Computed values

Within r2SCAN, Mg2IrGa6 in P-3m1 is found to have a Ga NQCC (absolute value) of 23.8 MHz and a highest Ga NQR frequency of 12.6 MHz.

tetragonal AgCu2TaS4 in #121 was studied in r2SCAN, where its S NQCC (absolute value) equals 2.50 MHz and its highest S NQR frequency equals 1.32 MHz.

Within r2SCAN+rVV10, rhombohedral La2Al2Se in #166 is found to have an Al NQCC (absolute value) of 0.832 MHz, a highest Al NQR frequency of 0.250 MHz, a principal EFG component Vzz at the Se site of -1.48 ×10²¹ V/m² and a Se-site field-gradient asymmetry parameter of 0.00.

GaBF4 in Pnma was studied in r2SCAN, where its B NQCC (absolute value) equals 0.201 MHz and its highest B NQR frequency equals 0.101 MHz.

Within r2SCAN+U+rVV10, rhombohedral Cs3Rb3MnCl8 in #166 is found to have a Rb NQCC (absolute value) of 14.6 MHz, a highest Rb NQR frequency of 7.57 MHz, a principal EFG component Vzz at the Mn site of 0.176 ×10²¹ V/m², a Mn-site field-gradient asymmetry parameter of 0.00, a Mn NQCC (absolute value) of 1.40 MHz and a highest Mn NQR frequency of 0.421 MHz.

Within r2SCAN+rVV10, C4H9Br3FMnN in P21 is found to have a Mn NQCC (absolute value) of 6.94 MHz, a highest Mn NQR frequency of 1.93 MHz, a principal EFG component Vzz at the F site of 28.2 ×10²¹ V/m² and a F-site field-gradient asymmetry parameter of 0.00.

Within r2SCAN, tetragonal La2NiRh4Ge3 in #115 is found to have a Ni NQCC (absolute value) of 1.02 MHz and a highest Ni NQR frequency of 0.509 MHz.

trigonal K2LiCrCl6 in #164 was studied in r2SCAN+U+rVV10, where its Li NQCC (absolute value) equals 0.042 MHz, its highest Li NQR frequency equals 0.021 MHz, its principal EFG component Vzz at the Cr site equals -0.079 ×10²¹ V/m², its Cr-site field-gradient asymmetry parameter equals 0.02, its Cr NQCC (absolute value) equals 0.286 MHz and its highest Cr NQR frequency equals 0.143 MHz.

Within r2SCAN+U, tetragonal CoGaAlO4 in #76 is found to have a Ga NQCC (absolute value) of 7.83 MHz, a highest Ga NQR frequency of 4.48 MHz, a principal EFG component Vzz at the Al site of 0.51 ×10²¹ V/m², an Al-site field-gradient asymmetry parameter of 0.44, an Al NQCC (absolute value) of 1.81 MHz and a highest Al NQR frequency of 0.525 MHz.

triclinic C20H28N8Na2NiO6 in #2 was studied in r2SCAN+rVV10, where its Ni NQCC (absolute value) equals 9.64 MHz and its highest Ni NQR frequency equals 4.92 MHz.

triclinic (C12H14N2)Br2 in #2 was studied in r2SCAN+rVV10, where its Br NQCC (absolute value) equals 11.1 MHz and its highest Br NQR frequency equals 6.09 MHz.

Within r2SCAN, orthorhombic Sr2Au2Al in #43 is found to have an Al NQCC (absolute value) of 5.12 MHz and a highest Al NQR frequency of 1.36 MHz.